First-principles data

## polar orthorhombic (Pca21) ZrO2 with Sc on 6.25% of the cation sites and H on 3.12% of the anion sites, stress-free, one quasi-random Zr30Sc2O62H2 cell, single domain, axis 1 the long one and 3 along the polarization as counted from fluorite
HSE06 hybrid DFT results
remark: not checked against measurements
d33: -1.3 pm/V
d31: -4.0 pm/V
d32: -2.5 pm/V
d15: -3.9 pm/V
d24: 6.5 pm/V
d33,f of a substrate-clamped film along the c axis: -3.13 pm/V

## polar orthorhombic (space group No. 29) Hf0.5Zr0.5O2 with Ca on 3.12% of cation sites, compensating V_O on 1.56% and uncompensated V_O on 1.56% of O sites, cell and ions relaxed to zero stress, single Zr16Hf15CaO62 SQS cell, single-domain state, 1 along the long axis, 3 along P measured from the fluorite phase
r²SCAN+rVV10 results
remark: not checked against measurements
d33: -1.8 pm/V
d31: -1.4 pm/V
d32: -2.2 pm/V
d15: -0.4 pm/V
d24: 9.3 pm/V
d33,f of a substrate-clamped film along the c axis: -2.97 pm/V

## polar o-ZrO2 co-doped on the cation sublattice with Ge (3.12%) and Ce (3.12%), cell and ions relaxed to zero stress, single Zr30GeCeO64 SQS cell, single-domain state, 1 along the long axis, 3 along P measured from the fluorite phase
DFT (PBEsol) results
remark: not checked against measurements
d33: -2.7 pm/V
d31: -3.0 pm/V
d32: -3.1 pm/V
d15: -3.3 pm/V
d24: 11.2 pm/V
d33,f of a substrate-clamped film along the c axis: -4.61 pm/V

## wurtzite GaN co-doped with Be (8.33% of cation sites) and Hf (8.33% of cation sites), zero stress, single Ga40Be4Hf4N48 SQS, monodomain state
DFT (PBEsol) results
remark: the same calculation in r2SCAN+rVV10 missed its lab check
d33: 4.0 pm/V
d31: -1.9 pm/V
d15: -3.1 pm/V
d33,f of a substrate-clamped film along the c axis: 2.84 pm/V

## wurtzite GaN with Sr on 25% of the cation sites and Si on 25% of the cation sites, stress-free, one quasi-random Ga24Sr12Si12N48 cell, single domain
r²SCAN+rVV10 results
remark: this method missed its lab check; functionals disagree widely
d33: 2.4 pm/V
d33,f of a substrate-clamped film along the c axis: 1.41 pm/V

## polar orthorhombic (Pca21) HfO2 with S on 3.12% of the anion sites, zero external stress, Hf32O62S2 periodic cell, one domain, index 1 for the long axis and 3 for the polar axis, pointing along P relative to fluorite
DFT (PBEsol) results
remark: not checked against measurements
d33: -2.8 pm/V
d31: -1.8 pm/V
d32: -2.1 pm/V
d15: -2.1 pm/V
d24: 8.8 pm/V
d33,f of a substrate-clamped film along the c axis: -4.10 pm/V

## polar o-ZrO2 co-doped on the cation sublattice with Sc (12.5%) and Mo (6.25%), cell and ions relaxed to zero stress, single Zr26Sc4Mo2O64 SQS cell, single-domain state, 1 along the long axis, 3 along P measured from the fluorite phase
DFT-LDA results
remark: not checked against measurements; uncertain, as one strain is very soft
d33: -3.7 pm/V
d31: -2.8 pm/V
d32: -3.3 pm/V
d15: -4.1 pm/V
d24: 9.5 pm/V

## w-ZnO with Na at 8.33% of the metal sites and charge-balancing vacancies at 4.17% of the O sites, zero stress, single Zn44Na4O46 SQS, monodomain state
r²SCAN+rVV10 results
remark: this method missed its lab check
d33: 14.1 pm/V
d31: -6.9 pm/V
d15: -16.0 pm/V
d33,f of a substrate-clamped film along the c axis: 6.92 pm/V